First-principles data

1. Sn5In2(100) slab in Immm, orthorhombic, 8.5 Å thick layer: HSE calculated band gap 0.00 eV
2. BaSrZnP2 in Cmc21, (010) surface, 8.3 Å film: HSE ionization energy 2.50 eV